amorphous Ir45Ta55 with one Ir atom replaced by Li (avg. over sites) was studied in r²SCAN (remark: a learned potential made the glass), where its Bader charge of Li equals 0.82 e, its atoms-in-molecules (AIM) volume of Li equals 2.8 Å³, its on-site magnetic moment of Li equals 0 μB and its nearest-neighbour distance from Li equals 2.51 Å.
Within r²SCAN, the Li_{Rh} defect in rhodium silicide (No. 62) is found to have a Bader charge on Li of 0.83 e, an atomic magnetic moment of lithium of 0 μB, an Ω_rel of 0.6 Å³, a shortest lithium-silicon distance of 2.43 Å and a shortest lithium-rhodium distance of 2.76 Å.
Within r²SCAN, Li_{i} migration in trinickel silicide (No. 221) is found to have a net atomic charge of Li from Bader analysis, lowest-energy state of 0.77 e, a m_Li, lowest-energy state of 0 μB, a relaxation volume in the lowest-energy state of 13.8 Å³, a closest Li-Ni contact in the lowest-energy structure of 1.88 Å and a closest Li-Si contact in the lowest-energy structure of 2.15 Å.
Li on Ti's site in TiB2 (P6/mmm) was studied in r²SCAN, where its Bader charge on Li equals 0.87 e, its atomic magnetic moment of lithium equals 0 μB, its Ω_rel equals -0.4 Å³, its shortest lithium-boron distance equals 2.37 Å and its shortest lithium-titanium distance equals 3.01 Å.
Within r²SCAN, the Li_{i}–Ti_{Hf} pair in m-hafnium oxide (charge +1, atom: Li with 5 O at 1.84 to 2.13 Å, 1 Ti at 2.37 Å and 2 Hf at 2.65 to 2.84 Å, part of the defect) is found to have a net Bader charge on Li in the ground state of 0.83 e.
Within r²SCAN, an excess Li atom in non-crystalline Hf41Si11N48 (optimized from starting points in the largest free-volume pockets, avg. over sites) (remark: a learned potential made the glass) is found to have a QTAIM charge of Li at the saddle point of the hop with the smallest migration barrier of 0.85 e, a volume of the Bader basin of Li at the easiest hop's saddle of 3.2 Å³, a magnetic moment of Li at the saddle point of the lowest-barrier hop of 0 μB and a NN distance of Li (saddle point, lowest-barrier hop) of 1.99 Å.
Li migration by the vacancy mechanism in RuTi (Pm-3m) (on Ti's site, paired with a vacancy of Ti) was studied in r²SCAN, where its net atomic charge of Li from Bader analysis, lowest-energy state equals 0.84 e, its m_Li, lowest-energy state equals 0 μB, its relaxation volume in the lowest-energy state equals -9.5 Å³, its closest Li-Ru contact in the lowest-energy structure equals 2.68 Å and its closest Li-Ti contact in the lowest-energy structure equals 2.98 Å.
an excess Li atom in non-crystalline TaC (optimized from starting points in the largest free-volume pockets, avg. over sites) was studied in r²SCAN (remark: a learned potential made the glass), where its atoms-in-molecules (AIM) charge on Li in its relaxed site equals 0.85 e, its V_B(Li), relaxed site equals 2.9 Å³, its magnetic moment on Li at its relaxed site equals 0 μB and its distance from Li to its nearest neighbor at rest equals 2.05 Å.